Simulation summary

Zn4PbSe5 in R3m was studied in GGA-PBE (remark: doubtful: it includes the strain energy of another functional's geometry), where its formation energy from the elements equals -0.59 eV per atom. Within revPBE, PbCdSe2 in R3m (remark: doubtful: it includes the strain energy of another functional's geometry) is found to have a formation energy from the elements of -0.54 eV per atom. NiPt2Fe in P4/mmm was studied in LDA (remark: doubtful: it includes the strain energy of another functional's geometry), where its formation energy from the elements equals -0.16 eV per atom. Within PET-OMat-S (machine-learned potential), Hg2Zn2S3Te in P3m1 is found to have a formation energy from the elements of -0.35 eV per atom. Ge2CSe6 in C222 was studied in MACE-MPA-0 (machine-learned potential) (remark: doubtful: it relaxed to a cell whose proportions differ from the given one's by over 8%), where its formation energy from the elements equals 0.27 eV per atom. Within LAK, GeTa4C4Sn in P3m1 (remark: doubtful: it includes the strain energy of another functional's geometry) is found to have a formation energy from the elements of 0.10 eV per atom. TiHfSiGe in Pm was studied in GGA-PBE (remark: doubtful: it includes the strain energy of another functional's geometry), where its formation energy from the elements equals -0.65 eV per atom. NbTa2CN2 in Amm2 was studied in r²SCAN+rVV10 (remark: doubtful: it includes the strain energy of another functional's geometry), where its formation energy from the elements equals -1.06 eV per atom. Al2TaTi in P3m1 was studied in PET-MAD-S 1.6 (machine-learned potential), where its formation energy from the elements equals -0.10 eV per atom. In experiments on Ag0.5Au0.5 (alloy, Fm-3m), the formation enthalpy is -0.95 kcal/mol, or -0.0412 eV/atom (solid solution). AgAu in Fd-3m was studied in PET-OMat-S (machine-learned potential), where its formation energy from the elements equals -0.05 eV per atom. yttrium oxytelluride (Y2O2Te) in I4/mmm was studied in GGA-PBE, where its formation energy from the elements equals -2.98 eV per atom. Within PBE+U, Sr3CuCrO6 in C2/c is found to have a formation energy from the elements of -2.50 eV per atom. Within GGA-PBEsol, MoNb2N3 in Immm (remark: doubtful: it includes the strain energy of another functional's geometry) is found to have a formation energy from the elements of -1.07 eV per atom. Ba2SiNbS6 in P-3m1 was studied in GGA-PBE (remark: doubtful: it includes the strain energy of another functional's geometry), where its formation energy from the elements equals -1.30 eV per atom. ordered Sn0.75Si0.25O2 in Immm was studied in GGA-PBE, where its formation energy from the elements equals -1.78 eV per atom. Al3P2As in P3m1 was studied in GGA-PBE, where its formation energy from the elements equals -0.61 eV per atom. Within MACE-MPA-0 (machine-learned potential), ordered Sn0.5Si0.5S2 in P2 is found to have a formation energy from the elements of -0.41 eV per atom. Within PW91, TaLaMg2O6 in R-3 is found to have a formation energy from the elements of -3.09 eV per atom. Within MACE-MPA-0 (machine-learned potential), Ag2BaS2 in P-3m1 is found to have a formation energy from the elements of -0.88 eV per atom. Zn5Y in P6/mmm was studied in MACE-MPA-0 (machine-learned potential), where its formation energy from the elements equals -0.29 eV per atom. Within MACE-MPA-0 (machine-learned potential), Pb2HfRuO6 in I4/m is found to have a formation energy from the elements of -1.92 eV per atom. Within WC, Hf2SrBaO6 in P4/mmm (remark: doubtful: it includes the strain energy of another functional's geometry) is found to have a formation energy from the elements of -3.66 eV per atom. Within r²SCAN, Zr2HfPb3S9 in P3m1 is found to have a formation energy from the elements of -1.24 eV per atom. Within MACE-MPA-0 (machine-learned potential), ordered Pd2Ge0.5Sn0.5 in P-6m2 is found to have a formation energy from the elements of -0.44 eV per atom. NiPtNb in Imm2 was studied in GGA-PBEsol, where its formation energy from the elements equals -0.52 eV per atom. Within GGA-PBEsol, Co3Mn in P-6m2 (remark: doubtful) is found to have a formation energy from the elements of 0.01 eV per atom. Within LDA, NbBiI in P3m1 is found to have a formation energy from the elements of -0.20 eV per atom. Within MACE-MPA-0 (machine-learned potential), NbTiZrN3 in P3m1 is found to have a formation energy from the elements of -1.48 eV per atom. Within BLYP, TaHfRu4Si4 in P4/mmm is found to have a formation energy from the elements of -0.36 eV per atom. Within LAK, a sheet of Sc6SSe4Te4 (remark: doubtful: it includes the strain energy of another functional's geometry) is found to have a formation energy from the elements of -1.53 eV per atom. Within GGA-PBE, SnGeSb4Se8 in P2/m is found to have a formation energy from the elements of -0.06 eV per atom. Within SevenNet-0+D3(BJ) (machine-learned potential), MgSnO2 in P4mm is found to have a formation energy from the elements of -1.81 eV per atom.